DFT results

orthorhombic Nb8Ir [Fmmm]
functional: r2SCAN
unit-cell edge length a: 4.613 Å
lattice constant b: 9.827 Å
c: 13.83 Å

Rh3NiZn4 [P4/mmm], Ga substituting for Zn (14-fold site), 25% Ga
functional: HSE06
D(E) averaged from about 0.4 eV below to about 0.4 eV above E_F: 0.274 states/eV per atom

YRuZn2 [I4/mmm], (100) surface, 8.0 Å film
functional: HSE06
D(E) averaged from about 0.2 eV below to about 0.2 eV above E_F: 0.514 states/eV per atom

orthorhombic Fe5Al2Si [Fmmm], gallium substitutional on silicon (Ga_Si), 1 in 4
functional: PBEsol
D(E) averaged from about 0.4 eV below to about 0.4 eV above E_F: 0.779 states/eV per atom
total spin moment m_s of the cell: 0.002 μB
largest local magnetic moment (spin contribution): 2.091 μB

tetragonal Sc4PdAg3(110) surface [P4/mmm], 11.8 Å film
functional: optB88-vdW
remark: doubtful: it includes the strain energy of another functional's geometry
surface formation energy: 1.30 J m-2

tetragonal ScMnRuSi2(100) surface [I-4m2], 7.7 Å film
functional: HSEsol
D(E) averaged from about 0.2 eV below to about 0.2 eV above E_F: 0.353 states/eV per atom
degree of spin polarisation around E_F: 24.85 %
largest local magnetic moment (spin contribution): 3.990 μB

monoclinic Sc3Cu2Al7 [C2/m], tin substitutional on aluminum (Sn_Al) (6-fold site), 1 in 21
functional: r2SCAN
D(E) averaged from about 0.4 eV below to about 0.4 eV above E_F: 0.367 states/eV per atom

tetragonal Ru2RhAl3 [P4/mmm], gold substitutional on rhodium (Au_Rh), 1 in 4
functional: HSE06
D(E) averaged from about 0.4 eV below to about 0.4 eV above E_F: 0.314 states/eV per atom

hexagonal Hf2NiAl3 [P6_3/mmc], neutral nickel vacancy (V_Ni), 36-atom cell, from the pure elements
functional: MACE-MPA-0 (machine-learned potential)
formation energy E_f: 2.39 eV

tetragonal Y5PdTe4(110) surface [I4/m], 13.4 Å film
functional: r2SCAN
surface formation energy: 0.57 J m-2

tetragonal SrPt2Zn4 [P4_2/mnm]
functional: PBEsol
V/N: 17.3 Å³/atom

cubic HfAuAl [F-43m], neutral aluminum antisite on the gold site (Al_Au), 48-atom cell, from the pure elements
functional: r2SCAN+D3(BJ)-ATM
formation energy E_f: 3.04 eV